Calculated properties

* F atom elimination from TaF4(OH) upon gas-phase electron capture to leave the TaF3(OH)⁻ anion: ωB97M-V//ωB97X-D3(BJ) (remark: not checked against measurements) thermochemical threshold energy at 0 K 4.44 eV